First-principles data

HSE gives W substituting for Sc (3-fold site) in Sc4GaN3 (space group P63/mmc) (3.12% W) a near-Fermi-level density of states (DOS, window half-width ≈ 0.4 eV) of 0.154 states/eV per atom.
GGA-PBEsol predicts that Na substituting for Hf in HfZr3Bi4 (space group Pmmn) (1 in 4) has a near-Fermi-level density of states (DOS, window half-width ≈ 0.4 eV) of 0.588 states/eV per atom.